Calculated properties

grain boundary diffusion of P along the Σ5 (210)[001] symmetric tilt grain boundary in fcc Ir; DFT (r2SCAN) (remark: this method missed its lab check); Em of the P–vacancy complex on Ir sites, ∥ [001]: 1.58 eV; Em of the P–vacancy complex on Ir sites, ∥ [12̄0]: 1.80 eV; Em^[001] (P interstitial/interstitialcy): 1.58 eV; Em^[12̄0] (P interstitial/interstitialcy): 1.89 eV